{"compound": "Ge(110):H", "system": "reaction BCl3(g) + H* → BCl2* + HCl(g) (exchange with a surface group; the two bonds swap partners) at a surface Ge atom, 1.36 nm² cell", "method": "transition-state theory on rev-vdW-DF2//r2SCAN+rVV10", "remark": "not checked against measurements", "decadic logarithm of the rate per available site in 1/s, from the gas phase over the barrier, at 1 Torr and 300 °C": -9.7, "decadic logarithm of the rate per available site in 1/s, from the gas phase over the barrier, at 1 Torr and 400 °C": -7.9, "decadic logarithm of the rate per available site in 1/s, from the gas phase over the barrier, at 1 Torr and 500 °C": -6.6, "log10 of the rate constant in s⁻¹ from the adsorbed state at 300 °C": -1.2, "log10 of the rate constant in s⁻¹ from the adsorbed state at 400 °C": 0.8, "log10 of the rate constant in s⁻¹ from the adsorbed state at 500 °C": 2.3}
{"compound": "H-passivated 4H-SiC(0001)", "system": "reaction NH3(g) + H* → NH2* + H2(g) (exchange with a surface group; the two bonds swap partners) at a surface Si atom, 0.98 nm² cell", "method": "transition-state theory on r2SCAN+rVV10", "remark": "not checked against measurements", "decadic logarithm of the rate per available site in 1/s, from the gas phase over the barrier, at 1 Torr and 1100 °C": -2.6, "decadic logarithm of the rate per available site in 1/s, from the gas phase over the barrier, at 1 Torr and 1350 °C": -1.8, "decadic logarithm of the rate per available site in 1/s, from the gas phase over the barrier, at 1 Torr and 1600 °C": -1.1}
{"compound": "hydrogen-passivated silicon (001) 2×1 surface having SB steps without rebonded edge atoms", "system": "reaction SiHCl3(g) + H* → SiHCl2* + HCl(g) (exchange with a surface group; the two bonds swap partners) at a surface Si atom at a step's edge, 4.73 nm² cell", "method": "transition-state theory on ωB97M-V//r2SCAN+rVV10 with a CCSD(T) cluster correction", "remark": "not checked against measurements", "decadic logarithm of the rate per available site in 1/s, from the gas phase over the barrier, at 1 Torr and 400 °C": -15.5, "decadic logarithm of the rate per available site in 1/s, from the gas phase over the barrier, at 1 Torr and 600 °C": -11.4, "decadic logarithm of the rate per available site in 1/s, from the gas phase over the barrier, at 1 Torr and 800 °C": -8.8, "decadic logarithm of the rate per available site in 1/s, from the gas phase over the barrier, at 1 Torr and 1000 °C": -7.0, "log10 of the rate constant in s⁻¹ from the adsorbed state at 400 °C": -6.8, "log10 of the rate constant in s⁻¹ from the adsorbed state at 600 °C": -2.4}
{"compound": "bare anatase TiO2(101)", "system": "etch step *TiF3 + HF(g) → *TiF3-F + H (on 1 O) (HF splitting its H-F bond; once the site has reacted with 3 HF), 1.16 nm² cell", "method": "transition-state theory on rev-vdW-DF2//r2SCAN+rVV10", "remark": "not checked against measurements; a lower path may exist", "log10 of the rate in s⁻¹ at which a free site reacts over the barrier with the gas at 1 Torr, 250 °C": 3.6, "log10 of the rate in s⁻¹ at which a free site reacts over the barrier with the gas at 1 Torr, 600 °C": 3.3, "log10 of the rate constant (s⁻¹) from the adsorbed state at 25 °C": 1.4, "log10 of the rate constant (s⁻¹) from the adsorbed state at 250 °C": 6.7, "log10 of the rate constant (s⁻¹) from the adsorbed state at 600 °C": 9.5}
{"compound": "amorphous SiO2 with 4.1 × 10¹⁴ F atoms/cm²", "system": "etch step (*O)SiF3 + HF(g) → *OH + SiF4(g) (HF breaking the last Si-O back bond; once the site has reacted with 1 HF), at the Si that starts bonded to F at 1.56, F at 1.57, F at 1.57 and O at 1.61 Å, whose 1.61 Å bond breaks, 1.45 nm² cell", "method": "transition-state theory on HSE06-D3(BJ)//r2SCAN+rVV10 with a CCSD(T) cluster correction", "remark": "r2SCAN+rVV10 missed its lab check on barriers; one patch of a glass that a learned potential made; one site of one small amorphous model; the surface is metastable, as it has a lower form", "log base 10 of the number of barrier crossings per second per open site from the gas at 25 °C and 1 Torr": -14.5, "log base 10 of the number of barrier crossings per second per open site from the gas at 250 °C and 1 Torr": -7.3, "log base 10 of the number of barrier crossings per second per open site from the gas at 600 °C and 1 Torr": -3.3, "log10 of the rate constant in s⁻¹ for reaction from the adsorbed state at 25 °C": -8.2, "log10 of the rate constant in s⁻¹ for reaction from the adsorbed state at 250 °C": 0.1}
{"compound": "amorphous Si3N4 with 4.3 NH2 and 4.3 NH per nm²", "system": "etch step (*N)Si(OH)3 + H2O(g) → *NH + Si(OH)4(g) (H2O breaking the last Si-N back bond; once the site has reacted with 2 H2O), at the Si that starts bonded to O at 1.62, O at 1.64, O at 1.64 and N at 1.75 Å, whose 1.75 Å bond breaks, 1.16 nm² cell", "method": "transition-state theory on HSE06-D3(BJ)//r2SCAN+rVV10 with a CCSD(T) cluster correction", "remark": "r2SCAN+rVV10 missed its lab check on barriers; its edge-sharing tetrahedra may be unusually reactive; one patch of a glass that a learned potential made; one site of one small amorphous model; the surface is metastable, as it has a lower form", "log base 10 of the number of barrier crossings per second per open site from the gas at 25 °C and 1 Torr": -20.3, "log base 10 of the number of barrier crossings per second per open site from the gas at 250 °C and 1 Torr": -10.7, "log base 10 of the number of barrier crossings per second per open site from the gas at 600 °C and 1 Torr": -5.5, "log10 of the rate constant in s⁻¹ for reaction from the adsorbed state at 25 °C": -16.8, "log10 of the rate constant in s⁻¹ for reaction from the adsorbed state at 250 °C": -4.5, "log10 of the rate constant in s⁻¹ for reaction from the adsorbed state at 600 °C": 2.1}
{"compound": "H-covered Si0.5Ge0.5(001)-2×1, strained to the lattice of Si (−2.0%)", "system": "reaction PH3(g) + H* → PH2* + H2(g) (exchange with a surface group; the two bonds swap partners) at a surface Si atom, 2.36 nm² cell", "method": "transition-state theory on ωB97M-V//r2SCAN+rVV10 with a CCSD(T) cluster correction", "remark": "not checked against measurements; one random arrangement of the alloy", "decadic logarithm of the rate per available site in 1/s, from the gas phase over the barrier, at 1 Torr and 400 °C": -14.1, "decadic logarithm of the rate per available site in 1/s, from the gas phase over the barrier, at 1 Torr and 600 °C": -10.1, "decadic logarithm of the rate per available site in 1/s, from the gas phase over the barrier, at 1 Torr and 800 °C": -7.6, "decadic logarithm of the rate per available site in 1/s, from the gas phase over the barrier, at 1 Torr and 1000 °C": -5.8, "log10 of the rate constant in s⁻¹ from the adsorbed state at 400 °C": -6.6, "log10 of the rate constant in s⁻¹ from the adsorbed state at 600 °C": -2.4}
{"compound": "clean Si–Co–Si-terminated CoSi2(111)", "system": "etch step HCl(g) → Cl (on 1 Si) + H (on 1 Co and 1 Si) (HCl breaking its H-Cl bond), 1.10 nm² cell", "method": "transition-state theory on rev-vdW-DF2//r2SCAN+rVV10", "remark": "not checked against measurements", "log10 of the rate in s⁻¹ at which a free site reacts over the barrier with the gas at 1 Torr, 25 °C": 3.4, "log10 of the rate in s⁻¹ at which a free site reacts over the barrier with the gas at 1 Torr, 250 °C": 3.3, "log10 of the rate in s⁻¹ at which a free site reacts over the barrier with the gas at 1 Torr, 600 °C": 3.5, "log10 of the rate constant (s⁻¹) from the adsorbed state at 25 °C": 9.2, "log10 of the rate constant (s⁻¹) from the adsorbed state at 250 °C": 10.4}
{"compound": "clean MgO(100)", "system": "etch step Br2(g) → Br (on 1 Mg) + Br (on 1 O) (Br2 breaking its Br-Br bond), 1.41 nm² cell", "method": "transition-state theory on r2SCAN+rVV10", "remark": "not checked against measurements", "log base 10 of the number of barrier crossings per second per open site from the gas at 250 °C and 1 Torr": 0.2, "log base 10 of the number of barrier crossings per second per open site from the gas at 600 °C and 1 Torr": 1.2, "log10 of the rate constant in s⁻¹ for reaction from the adsorbed state at 25 °C": -5.2, "log10 of the rate constant in s⁻¹ for reaction from the adsorbed state at 250 °C": 2.6, "log10 of the rate constant in s⁻¹ for reaction from the adsorbed state at 600 °C": 6.7}
{"compound": "H-covered GaN(0001)-(2×2) surface with N adatoms", "system": "reaction GeH4(g) + H* → GeH3* + H2(g) (exchange with a surface group; the molecule's H atom bonds to the surface group's H atom, and the rest of the molecule stays on the surface) at a surface N adatom, 1.05 nm² cell", "method": "transition-state theory on HSE06-D3(BJ)//r2SCAN+rVV10", "remark": "not checked against measurements", "decadic logarithm of the rate per available site in 1/s, from the gas phase over the barrier, at 1 Torr and 700 °C": -4.4, "decadic logarithm of the rate per available site in 1/s, from the gas phase over the barrier, at 1 Torr and 900 °C": -3.1, "decadic logarithm of the rate per available site in 1/s, from the gas phase over the barrier, at 1 Torr and 1100 °C": -2.1, "log10 of the rate constant in s⁻¹ from the adsorbed state at 700 °C": 2.3, "log10 of the rate constant in s⁻¹ from the adsorbed state at 900 °C": 3.8, "log10 of the rate constant in s⁻¹ from the adsorbed state at 1100 °C": 4.9}
{"compound": "Si(001)-(2×1) with H on the surrounding sites and one P atom in the nearest non-bonded equivalent top-layer site", "system": "reaction SiH2Cl2(g) → SiH2Cl* + Cl* (dissociative adsorption) at the two atoms of one dimer (bare Si and bare Si), no H on P, 2.36 nm² cell", "method": "transition-state theory on rev-vdW-DF2//r2SCAN+rVV10", "remark": "r2SCAN+rVV10 missed its lab check on barriers", "decadic logarithm of the rate per available site in 1/s, from the gas phase over the barrier, at 1 Torr and 400 °C": 3.0, "decadic logarithm of the rate per available site in 1/s, from the gas phase over the barrier, at 1 Torr and 600 °C": 2.6, "decadic logarithm of the rate per available site in 1/s, from the gas phase over the barrier, at 1 Torr and 800 °C": 2.5, "decadic logarithm of the rate per available site in 1/s, from the gas phase over the barrier, at 1 Torr and 1000 °C": 2.4, "log10 of the rate constant in s⁻¹ from the adsorbed state at 400 °C": 11.2, "log10 of the rate constant in s⁻¹ from the adsorbed state at 600 °C": 11.3}
{"compound": "bare Ir(111) surface", "system": "etch step NF3(g) → F (on 1 Ir) + NF2 (on 1 Ir) (NF3 breaking its N-F bond), 1.02 nm² cell", "method": "transition-state theory on rev-vdW-DF2//r2SCAN+rVV10", "remark": "not checked against measurements", "log10 of the rate in s⁻¹ at which a free site reacts over the barrier with the gas at 1 Torr, 25 °C": 4.6, "log10 of the rate in s⁻¹ at which a free site reacts over the barrier with the gas at 1 Torr, 250 °C": 3.2, "log10 of the rate in s⁻¹ at which a free site reacts over the barrier with the gas at 1 Torr, 600 °C": 2.7}